r²SCAN-D4//ωB97X-D3(BJ) predicts that the gas-phase dissociative ionization e⁻ + Cu(acac) → Cu + acac⁺ (rearranged) + 2 e⁻ (acac: acetylacetonato) (remark: not checked against measurements) has a thermochemical threshold Eth(0 K) of 11.89 eV.
PBEsol on HSE06 geometries gives interstitial H (charge +1; 4.7 Å into the amorphous InGaZnO4 from the interface; nearest its centre are H at 0.0 Å, O at 1.0 Å and O at 1.7 Å) in a stack of amorphous Al2O3 film on amorphous InGaZnO4 (remark: atoms' shifts narrowly missed their lab check; one small model of the interface; includes a wider rearrangement of the stack) a defect-induced O 1s core-level binding-energy shift without final-state effects, for an individual atom 2.8 Å from the defect centre of -0.02 eV, an initial-state O 1s core-level shift (CLS) in binding energy due to the defect for a single atom at 2.9 Å from its centre (lower in value of 2 inequivalent sites there) of 0.30 eV, a defect-induced O 1s core-level binding energy shift (initial-state approximation, single atom at 2.9 Å from the defect centre, higher-valued of 2 groups there) of 0.46 eV, a defect-induced Zn 2p core-level binding-energy shift without final-state effects, for an individual atom 3.0 Å from the defect centre of 0.02 eV, a defect-induced O 1s core-level binding-energy shift without final-state effects, for an individual atom 3.2 Å from the defect centre of 0.11 eV and a defect-induced O 1s core-level binding-energy shift without final-state effects, for an individual atom 3.4 Å from the defect centre of 0.28 eV.
RPBE gives P substituting for W at the (211) twin boundary in C11b WSi2 (one solute atom per 0.85 nm²) (remark: not checked against measurements; the solute relaxes over 1 Å off that site) a segregation energy at the most stable site, relative to a substitutional site in bulk WSi2 (negative = favorable segregation) of -2.18 eV.
HISS predicts that N occupying the oxygen site in amorphous 4:2:3 In-Ga-Zn oxide (on a threefold-coordinated O site with In neighbors at 2.05, 2.10 and 2.11 Å in the pristine host) (remark: a learned potential made the glass; not checked against measurements, and a related check on crystals missed; one site in one model) has a charge-state transition level (−/+) under the CBM of 1.00 eV and a charge-state transition level (−/+) referenced to the VBM of 2.32 eV.
PBEsol on rescaled r²SCAN geometries predicts that a freestanding (0001) thin film (t = 1.07 nm) of Ru [P6_3/mmc, No. 194] (slab of 5 atomic layers, ordered O adlayer (7.9 atoms/nm²) on the top surface) (remark: not checked against measurements) has an adsorption energy per O atom relative to ½ O2 (negative = bound, no ZPE) of -2.97 eV.
transition-state theory on rev-vdW-DF2//r²SCAN+rVV10 gives MoCl5 adsorbed on a full inhibitor layer of butyltrihydroxysilane (bound by Si(nBu)(OH)3 → SiC4H11O3* + ½ H2; 5.6 per nm²), less one molecule per cell, on bare (100) face of TiN (surface cell area 1.78 nm², p = 10 Pa) (remark: not checked against measurements; the adsorbed precursor is ionized, so this holds only at about one per cell; with estimated vibrations) a common logarithm of the fraction of sites occupied by the intact molecule at equilibrium at 400 °C, disregarding reactions of -4.8.
r²SCAN with HSE06 band edges gives an interstitial tantalum atom in α-quartz GeO2 [P3_121, No. 152] (optimal growth conditions for doping, Ta at -4.21 eV on a chemical-potential scale where the pure element is 0) (remark: a lower state may be missing; the guest may have taken a host atom's site; not checked against measurements) an E_form at the VBM (q = +1) of -0.09 eV.
harmonic transition-state theory on optB88-vdW//rev-vdW-DF2 gives the surface reaction CH3CH2CH3* → CH3CH2CH2* + H* on the Al-terminated γ-TiAl(110) surface (remark: the same calculation in rev-vdW-DF2 missed its lab check on barriers; a lower minimum than the products' lies just after the saddle) a log10 of the reverse reaction rate per site in s⁻¹ at unit coverages and 300 °C of 1.2.
RPBE//r²SCAN+rVV10 gives the reaction 1/2 Cl2(g) → Cl(surface) on Cl adsorbed on clean Ni(111), coverage 6.4 nm⁻² (0.62 nm² surface cell) (remark: r2SCAN+rVV10 missed its lab check; its electronic state is in doubt) an average reaction energy from zero to this coverage of -1.67 eV and a ΔEr averaged over the coverage interval starting at 4.8 nm⁻² and ending at this coverage of -1.58 eV.
r²SCAN+rVV10 predicts that a MgO(100) slab with 2.8 HF per nm² adsorbed on its originally bare surface (1.41 nm² surface cell) (remark: a rebuilt layer, which a real surface needn't reach) has a VBM of the upper half of the slab vs. vacuum of -6.13 eV and an E_LUMO − E_vac for the upper half of the slab of -1.38 eV.
r²SCAN on HSE06 geometries gives the fluorine–nitrogen complex (F_i–N_O) in low quartz (SiO2) (charge +1, spin 1/2, about C1 symmetry, nucleus: N with 1 F at 1.33 Å and 2 Si at 1.84 to 1.85 Å, part of the defect and with the most spin) a Voronoi spin population of the atom of 0.749 electrons.
rev-vdW-DF2//r²SCAN+rVV10 predicts that an inhibitor layer of methanethiol (bound by MeSH → CH3S* + ½ H2) on bare Mo(110) (1.54 nm² cell) (remark: r2SCAN+rVV10 missed its lab check on layers' densities and losses; its electronic state is in doubt) has a reaction energy per additional molecule on increasing the coverage from 0 to 0.7 nm⁻² of -2.56 eV, a reaction energy per additional molecule on increasing the coverage from 0.7 to 1.3 nm⁻² of -2.50 eV, a reaction energy per additional molecule on increasing the coverage from 1.3 to 2.6 nm⁻² of -2.48 eV, a reaction energy per additional molecule on increasing the coverage from 2.6 to 3.3 nm⁻² of -2.50 eV, a reaction energy per additional molecule on increasing the coverage from 3.3 to 4.6 nm⁻² of -2.26 eV and a reaction energy per additional molecule on increasing the coverage from 4.6 to 5.2 nm⁻² of -2.02 eV.